At the r²SCAN level, Y5Mg4Zn in P4/mmm shows a net magnetic moment of 0.1 μB per atom. According to r²SCAN, Bi$_5$O$_{12}$Y$_3$ in I-43m, #217 has an elastic constant (C11) of 139 GPa, an elastic constant (C12) of 34.8 GPa and an elastic constant (C44) of 36.4 GPa. At the r²SCAN level, Ni$_2$RhZn$_2$ in C2/m, #12 shows an absorption of a small sphere in water (400 to 700 nm) of 17 μm²/μm³ and an absorption of a small sphere in water (700 to 1350 nm) of 4.0 μm²/μm³. At the r2SCAN+rVV10 level, Fe3GeTe2 in P63/mmc shows a bulk modulus of 52 GPa. At the r²SCAN level, AuLa$_2$Mg$_4$Rh in Amm2, #38 shows an electrons per atom (filled shells, Au 5d) of 9.7 and a band centre from the Fermi level (filled shells, Au 5d) of -5.25 eV. According to r²SCAN, BaNiP$_2$Rh in I-4m2, #119 has a field gradient Vzz (Ba) of -7.95 ×10²¹ V/m², a field gradient's asymmetry (Ba) of 0.00, a quadrupole coupling size (Ba) of 45.4 MHz, a highest NQR line (Ba) of 22.7 MHz, a field gradient Vzz (Ni) of 1.93 ×10²¹ V/m² and a field gradient's asymmetry (Ni) of 0.00. According to r²SCAN, BaMg3Ga2 in Immm (remark: metallic, and in good metals electrons carry most of the heat) has a bulk over shear modulus of 1.74, a longitudinal sound speed of 4.20 km/s, a transverse sound speed of 2.39 km/s, a mean sound speed of 2.66 km/s, a Debye temperature of 272 K and a minimum lattice thermal conductivity of 0.59 W/(m K). At the r²SCAN level, Ca$_2$Pt$_3$RhSb$_4$ in P-4m2, #115 shows a width of hyperbolic range of 0.00 eV and a mean interband ε2 from 800 to 2500 nm of 31.